Simulation summary

Calculations on Bi1 F10 P1 (space group P$\bar{1}$) with PBE0@PBE yield a calculated minimum vertical band gap of 4.804 eV.
With HSE06@PBE, we obtain for LiBGeO4 (space group I-4) a calculated minimum vertical band gap of 6.911 eV.